We ran PBEsol on magnesium zinc oxide (Mg5Zn2O7) (space group I4/mmm, No. 139) (at 2.5 gigapascals) and found that its frequency of the lowest Γ-point optical mode (negative values denote imaginary frequencies) is 95.61 1/cm, its orientation-averaged phonon thermal conductivity at 300 K is 19.19 W/(m K), its lattice thermal conductivity κ_⊥ (normal to c) at 300 K is 21.72 W/(m K) and its average lattice thermal conductivity of the isotopically pure crystal at 300 K is 19.84 W/(m K).